Computed values

1. YbRu2Al10 in Cmcm, No. 63: r²SCAN formation energy from the elements -0.53 eV per atom
2. La2Cu2P3 in C2/m: r²SCAN formation energy from the elements -1.10 eV per atom
3. Zr2RhZn16 in R3m, No. 160: r²SCAN formation energy from the elements -0.24 eV per atom
4. nickel monoboride (NiB) in Pnma, No. 62: r²SCAN formation energy from the elements -0.24 eV per atom [measured: NiB (orthorhombic, Cmcm): formation enthalpy -46.4 kJ/mol (298 K)]
5. LiBaHoTe3 in Cmcm: r2SCAN+rVV10 formation energy from the elements -1.74 eV per atom
6. CuAg2Al6 in Immm, No. 71: r²SCAN formation energy from the elements -0.07 eV per atom
7. NaAs in P2_1/c, No. 14: r²SCAN formation energy from the elements -0.52 eV per atom [measured: NaAs (P212121): formation enthalpy -96.2 kJ/mol (single crystal, 298.15 K)]
8. LaCuSi3 in Cmmm, No. 65: r²SCAN formation energy from the elements -0.45 eV per atom